First-principles data

Q: What does DFT-r2SCAN give for GaIn₃P₄ (I-42m, #121)?
A: The mean atomic volume is 24.3 Å3/atom.

Task: estimate the DFT-HSE06 result for W2Mo2NbCrC6 (Cm).
Answer: mean atomic volume 10.1 Å3/atom

Task: estimate the DFT-PBEsol result for Ag₂BaSe₄V (I222, #23).
Answer: mean atomic volume 25.3 Å3/atom

Q: What does DFT-PBEsol give for Ca10N4Se3S (P1)?
A: The mean atomic volume is 20.9 Å3/atom.

Task: estimate the MACE-MPA-0 (machine-learned potential) result for Fe₂GeMnN (I4/mcm, #140) (remark: not the ground state).
Answer: mean atomic volume 10.7 Å3/atom

Task: estimate the DFT-PBEsol result for Ni₁₀TaTi (C2/m, #12).
Answer: mean atomic volume 11.2 Å3/atom

Q: What does DFT-r2SCAN give for Bi₄CaCs₄Mg₂Sr (I-42m, #121)?
A: The mean atomic volume is 43.2 Å3/atom.

Q: What does CHGNet 0.3.0 (machine-learned potential) give for AsPSb₄Y₆ (Cmmm, #65)?
A: The mean atomic volume is 28.1 Å3/atom.

Q: What does DFT-r2SCAN give for Ba2Au (Fd-3m)?
A: The mean atomic volume is 50.6 Å3/atom.

Task: estimate the PET-OMAD-S (machine-learned potential) result for NbW4Mo (C2/m).
Answer: mean atomic volume 15.9 Å3/atom

Q: What does DFT-PBEsol give for Al₅Co₂Ni₂Ru (P4mm, #99)?
A: The mean atomic volume is 11.9 Å3/atom.

Task: estimate the DFT-PBEsol result for CoLaSb₂ (P4/nmm, #129).
Answer: mean atomic volume 23.5 Å3/atom

Task: estimate the DFT-PBEsol result for PTe₂Y₃ (P-3m1, #164).
Answer: mean atomic volume 26.0 Å3/atom

Q: What does MEAM (force field) give for CoFe₄Mn₄ (I4/mmm, #139)?
A: The mean atomic volume is 11.8 Å3/atom.

Q: What does MACE-MPA-0 (machine-learned potential) give for HfInNiPt (F-43m, #216)?
A: The mean atomic volume is 17.0 Å3/atom.

Q: What does DFT-PBEsol give for Au₂CsK₂ (Cmc2₁, #36)?
A: The mean atomic volume is 38.6 Å3/atom.

Task: estimate the PET-OMat-S (machine-learned potential) result for AgHfMgZn (F-43m, #216).
Answer: mean atomic volume 18.3 Å3/atom

Q: What does DFT-r2SCAN give for Ba₃O₂ (I4₁md, #109)?
A: The mean atomic volume is 37.1 Å3/atom.

Q: What does DFT-PBEsol give for CsKNa₂Te₂ (P-3m1, #164)?
A: The mean atomic volume is 36.4 Å3/atom.

Q: What does DFT-r2SCAN give for Cd₃MgSeTe₃ (Cm, #8)?
A: The mean atomic volume is 33.2 Å3/atom.

Q: What does MACE-MPA-0 (machine-learned potential) give for Co₅Mn₂ (C2/m, #12)?
A: The mean atomic volume is 10.8 Å3/atom.

Task: estimate the DFT-r2SCAN result for Ge₆Mo₅Si₆W (Amm2, #38).
Answer: mean atomic volume 14.2 Å3/atom

Task: estimate the DFT-r2SCAN result for LaY4Ag (P4/mmm).
Answer: mean atomic volume 31.0 Å3/atom

Task: estimate the PET-MAD-S 1.6 (machine-learned potential) result for MoSi₆TaW (I4mm, #107).
Answer: mean atomic volume 13.6 Å3/atom

Task: estimate the SevenNet-0 (machine-learned potential) result for Ga₃InMg₁₂Zn₂ (P-6, #174).
Answer: mean atomic volume 20.7 Å3/atom

Task: estimate the DFT-r2SCAN result for AuNb₃Ta₂ (Cmmm, #65).
Answer: mean atomic volume 17.8 Å3/atom

Q: What does r2SCAN+D3(BJ) give for AgPd₂Sn₄ (R-3m, #166)?
A: The mean atomic volume is 21.6 Å3/atom.

Task: estimate the PET-OMat-S (machine-learned potential) result for CoFe₂Ni₄ (R3m, #160).
Answer: mean atomic volume 11.0 Å3/atom

Q: What does MACE-MPA-0 (machine-learned potential) give for HfPdCu (P4/mmm)?
A: The mean atomic volume is 16.3 Å3/atom.

Q: What does r2SCAN+D3(BJ) give for ZrSnSe4 (P-1)?
A: The mean atomic volume is 26.4 Å3/atom.

Task: estimate the MACE-MPA-0 (machine-learned potential) result for STeW (F-43m, #216).
Answer: mean atomic volume 22.5 Å3/atom

Q: What does DFT-r2SCAN give for CuInSnTe₄ (I-4, #82)?
A: The mean atomic volume is 33.2 Å3/atom.